Simulation summary

* 8H-SiC (P63mc): DFT (r2SCAN) modulus of rigidity 203 GPa, tensile modulus 469 GPa; vs observed: SiC (phase not stated): shear modulus = 200 GPa (ceramic), Young's modulus = 440 GPa (298 K)
* Co1 Ga1 Y1 (Pnma, #62), compare: mixture: RPBE V_0 (RPBE) 18.38 Å³/atom, formation energy computed using the RPBE functional -0.459 eV per atom, maximum atomic moment m_max at the RPBE level 0.00 Bohr magnetons